According to r²SCAN+rVV10, the band of the skeletal bend at Ru bonded to six C and O (mixed with the skeletal bend at C bonded to O and Ru; skeletal bend at CH bonded to two C and Ru; one mode per cell) at the reacting site after the step Ru(chd)(CO)3 → Ru(chd)(CO)2* + CO (chd = 1,3-cyclohexadiene) on α-cristobalite SiO2(101) with 4.9 single silanols per nm² (1.6 nm² cell) (remark: such values missed their lab check in r2SCAN+rVV10; the product may have lower forms) has a harmonic frequency of 603 1/cm.